First-principles data

NO adsorbed on θ-TaN(0001), with a full layer of NH in the places of the next N, coverage 1.12 per nm², intact | RPBE (remark: an idealized termination; a bond of the surface opens) | d(N_ads–N_surf), shortest 1.35 Å